Computed values

| Formula | System | Method | Remark | Result |
|---|---|---|---|---|
| amorphous In-Ga oxide (In:Ga = 1:2) | Ga atom (bonded to 4 O; 2.43 Å from the defect) at an O vacancy holding two H (charge +2; as one H on metal and a hydroxyl; the missing O was bonded to 3 Ga; nearest metals Ga at 2.0 Å, Ga at 2.1 Å, Ga at 2.3 Å, Ga at 2.8 Å and Ga at 3.1 Å) | HSE06 on r2SCAN geometries | such values missed their lab check; a learned potential made the glass | ⁷¹Ga quadrupole coupling C_Q (eQV_zz/h) -23.5 MHz |
| amorphous In-Ga mixed oxide with a molar In-to-Ga ratio of 1:5 | Ga atom (bonded to 5 O; 3.55 Å from the defect) at an O vacancy with one H 2.8 Å away (charge -1; as H on metal; the missing O was bonded to 3 Ga; the metals nearest to the vacant site are Ga at 1.5 Å, Ga at 1.7 Å, Ga at 2.2 Å, Ga at 3.2 Å and Ga at 3.3 Å) | r2SCAN | such values missed their lab check; a learned potential made the glass; metals trap two of the electrons, and in HSE06 such forms are almost never as stable as charge +1; the sign means little, as η is near 1 | ⁷¹Ga quadrupole coupling C_Q (eQV_zz/h) -9.5 MHz; EFG asymmetry parameter η 0.90 |
| amorphous Ga-Zn mixed oxide with a molar Ga-to-Zn ratio of 5:1 | Ga atom (bonded to 5 O at 1.88 to 2.03 Å), defect-free quenched configuration #8 | r2SCAN | such values missed their lab check; a learned potential made the glass | ⁷¹Ga quadrupole coupling C_Q (eQV_zz/h) 7.5 MHz; EFG asymmetry parameter η 0.41 |
| amorphous Ga-Zn oxide (Ga:Zn = 1:1) | Ga atom (bonded to 4 O; 3.78 Å from the defect) at an O vacancy with one H 2.8 Å away (charge -1; as H on metal; the missing O was bonded to 2 Ga and 1 Zn; the metals nearest to the vacant site are Ga at 1.5 Å, Zn at 1.9 Å, Ga at 2.1 Å, Zn at 3.3 Å and Ga at 3.4 Å) | r2SCAN | such values missed their lab check; a learned potential made the glass; metals trap two of the electrons | ⁷¹Ga quadrupole coupling C_Q (eQV_zz/h) 12.8 MHz; EFG asymmetry parameter η 0.34 |
| amorphous multicomponent oxide with In, Ga and Zn cations in a mole ratio of 1:4:1 | Ga atom (bonded to 4 O; 3.73 Å from the defect) at an O vacancy (charge +2; the missing O was bonded to 2 Ga and 1 Zn; nearest metals Ga at 2.0 Å, Ga at 2.3 Å, Ga at 2.6 Å, Zn at 2.7 Å and In at 3.4 Å) | r2SCAN | such values missed their lab check; a learned potential made the glass; includes a lasting rearrangement of the glass | ⁷¹Ga quadrupole coupling C_Q (eQV_zz/h) 11.4 MHz; EFG asymmetry parameter η 0.64 |
| amorphous Ga-Zn mixed oxide with a molar Ga-to-Zn ratio of 2:1 | Ga atom (bonded to 5 O at 1.86 to 1.97 Å), defect-free quenched configuration #6 | HSE06 on r2SCAN geometries | such values missed their lab check; a learned potential made the glass | ⁷¹Ga quadrupole coupling C_Q (eQV_zz/h) -4.6 MHz |
| amorphous multicomponent oxide with In, Ga and Zn cations in a mole ratio of 2:3:1 | Ga atom (bonded to 5 O; 3.64 Å from the defect) at an O vacancy with one H 2.9 Å away (charge -1; as H on metal; the missing O was bonded to 1 In and 2 Ga; the metals nearest to the vacant site are Ga at 1.4 Å, Ga at 1.6 Å, In at 2.2 Å, Ga at 2.8 Å and Ga at 3.5 Å) | r2SCAN | such values missed their lab check; a learned potential made the glass; metals trap two of the electrons, and in HSE06 such forms are almost never as stable as charge +1 | ⁷¹Ga quadrupole coupling C_Q (eQV_zz/h) -14.8 MHz; EFG asymmetry parameter η 0.38 |
| amorphous Ga₂O₃ | Ga atom (bonded to 5 O; to 4 O without the defect; 2.84 Å from the defect) at an O vacancy (charge 0; the missing O was bonded to 3 Ga; nearest metals Ga at 1.4 Å, Ga at 1.5 Å, Ga at 2.8 Å, Ga at 3.2 Å and Ga at 3.3 Å) | r2SCAN | such values missed their lab check; a learned potential made the glass | ⁷¹Ga quadrupole coupling C_Q (eQV_zz/h) 19.1 MHz; EFG asymmetry parameter η 0.73 |
| amorphous Ga-Zn mixed oxide with a molar Ga-to-Zn ratio of 1:2 | Ga atom (bonded to 4 O; 3.13 Å from the defect) at interstitial H (charge -1; as H on metal; nearest metals Zn at 1.7 Å, Zn at 1.7 Å, Zn at 2.6 Å, Ga at 2.7 Å and Zn at 2.7 Å) | HSE06 on r2SCAN geometries | such values missed their lab check; a learned potential made the glass; usually not the lowest form at this charge | ⁷¹Ga quadrupole coupling C_Q (eQV_zz/h) 25.9 MHz |